First-principles data

[PBE0@PBE] ordered NaTa0.5Nb0.5O3 in R3, strained +2.25% in shear between [1-100] and [0001] (remark: doubtful: the k-points may have missed a band edge, or a crossing of bands): theoretical band gap = 7.02 eV
[DFT-PBEsol] ordered Cd0.5Hg0.5S in P-4m2 (remark: doubtful: the gap is so narrow that the bands may be crossed or inverted): theoretical smallest direct gap = 0.144 eV